First-principles data

Formula; Case; Functional; Remark; Shortest Si–Ge bond [angstrom]; Longest Si-Ge bond distance [angstrom]; d(Si–N_ads) [angstrom]
buckled-dimer Si0.5Ge0.5(100)p(2×2) surface without adsorbates; "surface Si atom (bonded to 3 Ge, and to N of the adsorbate; 0.4 Å below the adsorbate-free surface's top heavy atom) beside reacted HfCp(NMe2)3 (split into C9H17HfN2 (on Ge) and C2H6N (on Si)), adsorbate coverage of 0.82 per nm²"; r2SCAN+rVV10; "one random arrangement of the alloy; other products may be lower"; 2.40; 2.52; 1.73